{"formula": "monoclinic Al2Ga2N3As", "sg": "Pm", "xc": "r²SCAN", "average distance between Ga and its 2 nearest neighbours [Å]": 1.960}
{"formula": "monoclinic GaAl3N3As", "sg": "Cm", "xc": "r²SCAN", "average distance between Ga and its 2 nearest neighbours [Å]": 1.983, "average distance between Al and its 2 nearest neighbours [Å]": 1.961}
{"formula": "orthorhombic tantalum gallium boride (Ta3Ga3B)", "sg": "Imm2", "xc": "r²SCAN", "average distance between Ga and its 2 nearest neighbours [Å]": 2.251}
{"formula": "Al2Ga2N2AsSb", "sg": "Pmm2", "xc": "r²SCAN", "average distance between Ga and its 2 nearest neighbours [Å]": 2.247}
{"formula": "monoclinic Ga2InN2As", "sg": "Cm", "xc": "r²SCAN", "average distance between Ga and its 2 nearest neighbours [Å]": 1.990}
{"formula": "La6Al3GaGe2", "sg": "C2", "xc": "r²SCAN", "average distance between Ga and its 2 nearest neighbours [Å]": 2.624, "average distance between Ge and its 2 nearest neighbours [Å]": 2.623}